compound & symmetry & system & functional & electron work function [eV] \\
\hline
(100)-oriented tetragonal Hf$_{2}$In$_{4}$Ga surface & P4/mbm & 15.0 Å thick layer & OFR2 & 3.85 \\